Formula	Symmetry	System	observed	Method	Remark	Result
CaRh₂GaSi	I4mm	-	-	hybrid DFT (HSE06)	-	electronic DOS in a window of about ±0.2 eV centered on the Fermi energy 0.321 states/eV per atom
ScTiSnN	P3̄m1	-	-	BEEF-vdW	-	electronic DOS in a window of about ±0.4 eV centered on the Fermi energy 0.511 states/eV per atom
Ti₃Mo₂Zn	P4/mmm	(101) surface plane, 12.0-Å-thick slab	-	rMS-RPBEl	-	workfunction 3.25 eV
TaW₃Si₈	C2/m	(001) surface plane, 11.9-Å-thick slab	-	rev-vdW-DF2	-	workfunction 4.49 eV
SrO	P4₂/mnm	-	SrO (Fm-3m): band gap 5.7 eV	DFT (r2SCAN)	-	theoretical band-gap energy 2.67 eV
Fe₄CoGa₂	R3̄m	Zn at the Fe position (Zn_Fe) (next to 3 Co, 7 Fe and 4 Ga), 1/16 substitution	-	DFT (PBEsol)	-	substitution energy 0.38 eV
Pd₂CoCuIn₈	I4/mmm	-	-	DFT (r2SCAN)	-	V/N 20.9 Å^3/atom
Mg₃MoN₄	C2/m	(110) surface plane, 11.2-Å-thick slab	-	HISS	-	electron affinity 2.25 eV
Ge₇S₃Se₂Te₂	P1	As at the Te position (As_Te) (site 2 of 2), 1/4 substitution	-	vdW-DF3-opt2	-	theoretical electronic gap between occupied and empty levels 0.000 eV
Au₂SbTe	R3̄m	(112̄0) surface plane, 4.0-Å-thick slab	-	DFT (r2SCAN)	-	mean nearest-neighbour distance 2.645 Å; film thickness (nucleus to nucleus) 2.799 Å; shortest interatomic distance 2.620 Å
HfZrS₂Se₂	P3m1	Br at the S position (Br_S) (site 3 of 4), 1/12 substitution	-	HSE06+D3(BJ)	doubtful	theoretical largest energy gap near the Fermi level 0.907 eV; total magnetic moment per cell 0.500 μ_B; maximum local spin moment 0.104 μ_B
Mg₂Hf₂Pt₃	Cm	-	-	DFT (r2SCAN)	-	cell length a 7.824 Å; lattice parameter b 4.516 Å; unit-cell edge length c 7.778 Å; calculated density 12.71 g/cm³; mean nearest-neighbour distance 2.727 Å; mean nearest-neighbour (NN) distance of magnesium for a coordination number of 11 2.953 Å